First-principles data

[In(C$_{2}$H$_{3}$O$_{2}$)(H$_{2}$O)$_{5}$]²⁺ dissolved in water, octahedral, singlet, ligand bound by 1 carboxyl O; ligand, in any protonation state: acetate by B3LYP-D4/C-PCM with no outer waters => O-H bond length of the most positive H 0.974 Å, zero-point energy 457.9 kJ/mol, coordination number of In 6
aqueous [In(HO2)(OH)(H2O)4]⁺, octahedral, singlet, ligand bound by 1 O, protonated at O; ligand, in any protonation state: peroxide by B3LYP-D4/C-PCM with no outer waters => O-H bond length of the most positive H 0.973 Å, zero-point energy 332.7 kJ/mol, coordination number of In 6
[Zn(C$_{6}$H$_{4}$O$_{2}$)(OH)(H$_{2}$O)]⁻ anion in water, distorted tetrahedral, singlet, ligand bound by 2 phenolic O; ligand, in any protonation state: catecholate by B3LYP-D4/C-PCM with no outer waters => O-H bond length of the most positive H 0.972 Å, zero-point energy 320.4 kJ/mol, coordination number of Zn 4
[TeO(C$_{2}$O$_{4}$)(OH)$_{3}$]⁻ anion in water, distorted octahedral, singlet, ligand bound by 2 carboxyl O; ligand, in any protonation state: oxalate by B3LYP-D4/C-PCM with no outer waters => O-H bond length of the most positive H 0.976 Å, zero-point energy 182.2 kJ/mol, coordination number of Te 6
[Cd(C$_{6}$H$_{4}$N$_{3}$)(H$_{2}$O)$_{5}$]⁺(aq), octahedral, singlet, ligand bound by 1 ring N; ligand, in any protonation state: benzotriazole by B3LYP-D4/C-PCM with no outer waters => O-H bond length of the most positive H 0.971 Å, zero-point energy 564.4 kJ/mol, coordination number of Cd 6
[Ce(SO$_{4}$)$_{2}$(H$_{2}$O)$_{5}$]⁰(aq), distorted capped square antiprismatic, singlet, ligand bound by 4 sulfuryl O; ligand, in any protonation state: sulfate by B3LYP-D4/C-PCM with no outer waters => O-H bond length of the most positive H 0.972 Å, zero-point energy 410.7 kJ/mol, coordination number of Ce 9
[Ga(HP$_{2}$O$_{7}$)(OH)(H$_{2}$O)$_{3}$]⁻ anion in water, octahedral, singlet, ligand bound by 2 phosphoryl O, protonated at phosphoryl O; ligand, in any protonation state: pyrophosphate by B3LYP-D4/C-PCM with no outer waters => O-H bond length of the most positive H 0.973 Å, zero-point energy 344.1 kJ/mol, coordination number of Ga 6
aqueous [Ga(C4H4O4)(H2O)5]⁺, octahedral, singlet, ligand bound by 1 carboxyl O; ligand, in any protonation state: succinate by B3LYP-D4/C-PCM with no outer waters => O-H bond length of the most positive H 0.974 Å, zero-point energy 552.5 kJ/mol, coordination number of Ga 6